compound, case, method, remark, "energy of the initial state relative to the neutral dangling bond alone, H2 in the gas and an electron at the conduction edge of Si0.75Ge0.25 [eV]", "energy of the transition state relative to the neutral dangling bond alone, H2 in the gas and an electron at the conduction edge of Si0.75Ge0.25 [eV]"
near-interface Si dangling bond with one O and two Si back-bonds at SiO2-covered Si0.75Ge0.25(001) strained to Si, "0.7 Å into the Si0.75Ge0.25 from interface 2, total charge -1, reaction: Si-H + H in a bond of the channel → bare Si + H2", HISS, one path at one site in one model; the bonds that change differ from those named; the same calculation in HSE06 missed its lab check, -0.08, 1.14